PET-MAD-S 1.6 (machine-learned potential) gives CsInW2O8 [P-3m1, No. 164] a volume of 20.4 Å³/atom. r²SCAN+D3(BJ) predicts that VF2Cl2 [P2/c, No. 13] has a lattice parameter along the a axis of 5.287 Å, a lattice parameter c of 4.843 Å, a ρ of 2.747 g cm⁻³, a mean nearest-neighbour distance of 1.947 Å and a β angle of the conventional unit cell of 96.72 degrees. HSE06 gives LaPtBN [P4/nmm, No. 129] (remark: doubtful: it includes the strain energy of another functional's geometry) an enthalpy of formation of -1.21 eV per atom. DD-r²SCANH gives MgBeC4 [Cmmm, No. 65] a computed band-gap energy of 3.94 eV.